DFT results

CdCoNiPb (F-43m) by SevenNet-0 (machine-learned potential) -> frequency of the lowest Γ-point optical mode (negative values denote imaginary frequencies) 85.50 cm⁻¹
CaZrHf2O7 (C2) by HSE06 -> calculated lowest direct bandgap 6.305 eV
Cu2CdGeSe3Te (Cm) by LAK (remark: doubtful: it includes the strain energy of another functional's geometry) -> heat of formation -0.39 eV atom⁻¹
HfZr2S6 (P-31m) by HSE06+D3 -> calculated VBM–CBM gap 1.84 eV
NiSiGe (Pmn21) by PBEsol+DMFT -> max. long-lived d moment (PM state) 0.041 μ_B, largest instantaneous d-shell magnetic moment 0.986 μ_B, quasiparticle mass renormalization 1.080
TlZrS2Cl (P21/m) by HISS (remark: doubtful) -> hole effective mass mh* harmonically averaged over directions 0.577 m_e
Cs2SN2 (R-3m) by PET-MAD-S 1.6+D3(BJ) (machine-learned potential) -> frequency of the lowest Γ-point optical mode (negative values denote imaginary frequencies) 60.79 cm⁻¹
Si6GeCSn4 (C2), ε_biax = +1.2% in the (001) plane by PBEsol -> frequency of the lowest Γ-point optical mode (negative values denote imaginary frequencies) 61.79 cm⁻¹
AsSeI (P3m1) by HLE16 -> conduction-band effective mass 2.27 m_e
MgCdHgS3 (Cm) by LDA -> hole effective mass mh* harmonically averaged over directions 0.316 m_e
ordered Mo0.25W0.75 (Immm), ε_biax = +2% in the (010) plane by r²SCAN -> calculated VBM–CBM gap 0.00 eV
Pb4SSeTe2 (R-3m) by PET-MAD-S 1.6 (machine-learned potential) -> frequency of the lowest Γ-point optical mode (negative values denote imaginary frequencies) 31.93 cm⁻¹
ZrPt8 (I4/mmm) by HSE06 -> heat of formation -0.61 eV atom⁻¹
CsKPdGe2 (P-6m2), ε_biax = +2% in the (10-10) plane by LDA -> calculated lowest direct bandgap 0.286 eV
InLa2 (I4/mmm) by PBEsol -> heat of formation -0.36 eV atom⁻¹
Sr2YScNi4Zn2 (C222), same cell size and shape as Sr2YScPt4Zn2 by PET-OMat-S (machine-learned potential) (remark: without LO-TO splitting) -> highest optical phonon frequency at Γ 184 cm⁻¹
Sb2InGaS6 (R3) by LDA -> conduction-band effective mass 1.07 m_e
ordered In0.4Ga0.2Al0.4N (I-4m2) by PBEsol -> transverse sound velocity vt of the polycrystalline aggregate 3.809 km s⁻¹, θD^el 545.4 K
ordered Mg0.5Zn0.5O (P3m1), +4.5% [0001] uniaxial strain by PBEsol -> average volume per atom 12.0 Å3/atom
KBrF2 (P63/mmc) by PBEsol -> calculated lowest direct bandgap 2.550 eV
ScFe (Pm-3m) by PBEsol -> density of states within about 0.2 eV of the Fermi energy 1.549 states/eV per atom, Fermi velocity averaged over the Fermi surface 2.568 10⁵ m/s, spin polarisation in the vicinity of the Fermi level -75.88 %, highest spin moment of any atom 1.033 μ_B
AuCu5Ga2 (I4/mmm) by r²SCAN+SOC -> average volume per atom 13.0 Å3/atom
Pb3Si3Ge2 (Pmm2) by r²SCAN+rVV10 (remark: doubtful: it includes the strain energy of another functional's geometry) -> excess enthalpy over a mechanical mixture of Pmm2 Pb3Ge5 and Pmm2 Pb3Si5 19.46 meV per atom
Pb2Cl5F (I4mm) by r²SCAN -> heat of formation -1.17 eV atom⁻¹